Mo in an interstitial position in monoclinic hafnium dioxide (charge state -3, total spin 1/2, approximate point group C1) was studied in DFT-HSE06 (remark: this charge is never the stable one), where its integrated spin density summed over all Hf sites equals 0.22 electrons, its integrated spin density summed over all Mo sites equals 0.48 electrons and its integrated spin density summed over all O sites equals 0.29 electrons.